DFT results

Crystal & Case & Theory & Remark & Result \\
\hline
a-InGaZnO4 & Zn atom (bonded to 4 O; to 5 O without the defect; 3.59 Å from the defect) at an O vacancy holding two H (charge +2; as one H on metal and a hydroxyl; the missing O was bonded to 3 In; nearest metals In at 2.0 Å, In at 2.1 Å, In at 2.3 Å, Zn at 3.1 Å and In at 3.2 Å) & LAK on r2SCAN geometries & such values missed their lab check; a learned potential made the glass & quadrupole coupling C_Q of ⁶⁷Zn -24.0 MHz \\
amorphous indium-zinc oxide (1:2 In:Zn) & Zn atom (bonded to 4 O; 2.57 Å from the defect) at interstitial H (charge +1; as a hydroxyl; nearest metals Zn at 2.5 Å, Zn at 2.6 Å, In at 2.6 Å, In at 2.6 Å and Zn at 2.8 Å) & LAK on r2SCAN geometries & such values missed their lab check; a learned potential made the glass & quadrupole coupling C_Q of ⁶⁷Zn 26.0 MHz \\
In-Ga-Zn oxide (amorphous, 1:1:2 metal atomic ratio) & Zn atom (with a share of the trapped electrons; neighbours O at 1.93, 2.05 and 2.25 Å; nearest metal Ga at 2.41 Å; 4.02 Å from the defect) at interstitial H (charge -1; as a hydroxyl; nearest metals Zn at 2.3 Å, Zn at 2.3 Å, Ga at 2.5 Å, Ga at 2.8 Å and In at 3.0 Å) & r²SCAN & such values missed their lab check; a learned potential made the glass; metals trap two of the electrons, and in HSE06 such forms are almost never as stable as charge +1 & quadrupole coupling C_Q of ⁶⁷Zn 29.6 MHz; field-gradient asymmetry η 0.80 \\
In-Ga-Zn oxide (amorphous, 4:1:1 metal atomic ratio) & Zn atom (neighbours O at 1.90, 1.97 and 2.01 Å; H at 1.65 Å; nearest metal Ga at 2.89 Å; 1.65 Å from the defect) at interstitial H (charge -1; as H on metal; nearest metals Zn at 1.7 Å, Ga at 1.7 Å, Zn at 2.3 Å, Zn at 2.7 Å and Ga at 3.1 Å) & r²SCAN & such values missed their lab check; a learned potential made the glass; usually not the lowest form at this charge & quadrupole coupling C_Q of ⁶⁷Zn -18.2 MHz; field-gradient asymmetry η 0.69 \\
In-Ga-Zn oxide (amorphous, 2:1:2 metal atomic ratio) & Zn atom (bonded to 4 O; 2.78 Å from the defect) at interstitial H (charge -1; as a hydroxyl; nearest metals Ga at 2.3 Å, In at 2.4 Å, Zn at 2.7 Å, In at 2.7 Å and Zn at 2.8 Å) & HSE06 on r2SCAN geometries & such values missed their lab check; a learned potential made the glass; it may ionize in a larger cell; metals trap two of the electrons, and in HSE06 such forms are almost never as stable as charge +1 & quadrupole coupling C_Q of ⁶⁷Zn -15.8 MHz \\
amorphous indium-zinc oxide (1:1 In:Zn) & Zn atom (bonded to 4 O; 3.73 Å from the defect) at an O vacancy (charge +2; the missing O was bonded to 2 In and 1 Zn; nearest metals In at 2.0 Å, In at 2.1 Å, Zn at 2.8 Å, Zn at 3.3 Å and Zn at 3.5 Å) & HSE06 on r2SCAN geometries & such values missed their lab check; a learned potential made the glass & quadrupole coupling C_Q of ⁶⁷Zn -18.4 MHz \\
In-Ga-Zn oxide (amorphous, 3:1:2 metal atomic ratio) & Zn atom (bonded to 4 O; 3.96 Å from the defect) at an O vacancy (charge 0; the missing O was bonded to 2 In, 1 Ga and 1 Zn; nearest metals Ga at 1.5 Å, In at 1.9 Å, Zn at 2.0 Å, In at 2.6 Å and Ga at 3.0 Å) & HSE06 on r2SCAN geometries & such values missed their lab check; a learned potential made the glass & quadrupole coupling C_Q of ⁶⁷Zn 13.4 MHz \\
amorphous indium-zinc oxide (1:3 In:Zn) & Zn atom (bonded to 4 O; 3.74 Å from the defect) at an O vacancy (charge 0; the missing O was bonded to 2 In and 2 Zn; nearest metals Zn at 1.5 Å, In at 1.9 Å, In at 2.4 Å, Zn at 2.6 Å and Zn at 3.0 Å) & r²SCAN & such values missed their lab check; a learned potential made the glass; it may ionize in a larger cell; includes a lasting rearrangement of the glass & quadrupole coupling C_Q of ⁶⁷Zn -25.3 MHz; field-gradient asymmetry η 0.44 \\
In-Ga-Zn oxide (amorphous, 1:3:6 metal atomic ratio) & Zn atom (with a share of the trapped electrons; neighbours O at 1.90, 2.06 and 2.10 Å; nearest metal In at 2.58 Å; 5.87 Å from the defect) at an O vacancy holding one H (charge -1; as H on metal; the missing O was bonded to 1 In, 1 Ga and 1 Zn; nearest metals Ga at 2.1 Å, Zn at 2.3 Å, Zn at 3.1 Å, In at 3.4 Å and Zn at 3.5 Å) & LAK on r2SCAN geometries & such values missed their lab check; a learned potential made the glass; it may ionize in a larger cell; metals trap two of the electrons, and in HSE06 such forms are almost never as stable as charge +1; the sign means little, as η is near 1 & quadrupole coupling C_Q of ⁶⁷Zn -17.8 MHz; field-gradient asymmetry η 0.86 \\
amorphous In-Ga-Zn oxide (In:Ga:Zn = 1:1:4) & Zn atom (bonded to 4 O; 2.45 Å from the defect) at interstitial H (charge +1; as a hydroxyl; nearest metals Zn at 2.5 Å, Zn at 2.5 Å, In at 2.6 Å, Zn at 2.7 Å and In at 2.7 Å) & LAK on r2SCAN geometries & such values missed their lab check; a learned potential made the glass; includes a lasting rearrangement of the glass & quadrupole coupling C_Q of ⁶⁷Zn -15.7 MHz \\
In-Ga-Zn oxide (amorphous, 5:1:3 metal atomic ratio) & Zn atom (bonded to 4 O; 3.69 Å from the defect) at an O vacancy holding one H (charge +1; as H on metal; the missing O was bonded to 2 In and 2 Zn; nearest metals Zn at 1.7 Å, In at 2.5 Å, In at 2.7 Å, Zn at 2.8 Å and Ga at 3.1 Å) & HSE06 on r2SCAN geometries & such values missed their lab check; a learned potential made the glass; includes a lasting rearrangement of the glass & quadrupole coupling C_Q of ⁶⁷Zn -27.7 MHz \\
amorphous indium-zinc oxide (5:1 In:Zn) & Zn atom (bonded to 5 O; 3.78 Å from the defect) at interstitial H (charge +1; as a hydroxyl; nearest metals In at 2.4 Å, Zn at 2.5 Å, In at 2.6 Å, Zn at 2.9 Å and In at 3.2 Å) & LAK on r2SCAN geometries & such values missed their lab check; a learned potential made the glass & quadrupole coupling C_Q of ⁶⁷Zn -18.1 MHz \\
amorphous gallium-zinc oxide (1:5 Ga:Zn) & Zn atom (bonded to 4 O at 1.89 to 2.08 Å), defect-free, quenched sample 1 & r²SCAN & such values missed their lab check; a learned potential made the glass & quadrupole coupling C_Q of ⁶⁷Zn -32.9 MHz; field-gradient asymmetry η 0.45 \\
In-Ga-Zn oxide (amorphous, 2:1:1 metal atomic ratio) & Zn atom (bonded to 5 O; 2.45 Å from the defect) at interstitial H (charge -1; as a hydroxyl; nearest metals Ga at 2.3 Å, Zn at 2.5 Å, In at 2.7 Å, In at 2.8 Å and Zn at 2.8 Å) & HSE06 on r2SCAN geometries & such values missed their lab check; a learned potential made the glass; it may ionize in a larger cell; metals trap two of the electrons, and in HSE06 such forms are almost never as stable as charge +1; includes a lasting rearrangement of the glass & quadrupole coupling C_Q of ⁶⁷Zn -10.9 MHz \\
In-Ga-Zn oxide (amorphous, 1:3:2 metal atomic ratio) & Zn atom (bonded to 4 O; to 5 O without the defect; 2.53 Å from the defect) at an O vacancy (charge +2; the missing O was bonded to 2 In, 1 Ga and 1 Zn; nearest metals Ga at 2.1 Å, In at 2.3 Å, Zn at 2.5 Å, In at 2.7 Å and Ga at 3.6 Å) & LAK on r2SCAN geometries & such values missed their lab check; a learned potential made the glass; includes a lasting rearrangement of the glass & quadrupole coupling C_Q of ⁶⁷Zn 31.1 MHz \\
amorphous indium-zinc oxide (1:5 In:Zn) & Zn atom (bonded to 4 O; 2.71 Å from the defect) at interstitial H (charge -1; as a hydroxyl; nearest metals Zn at 2.3 Å, Zn at 2.3 Å, Zn at 2.6 Å, Zn at 2.7 Å and Zn at 2.9 Å) & r²SCAN & such values missed their lab check; a learned potential made the glass; it may ionize in a larger cell; metals trap two of the electrons, and in HSE06 such forms are almost never as stable as charge +1 & quadrupole coupling C_Q of ⁶⁷Zn -17.6 MHz; field-gradient asymmetry η 0.84 \\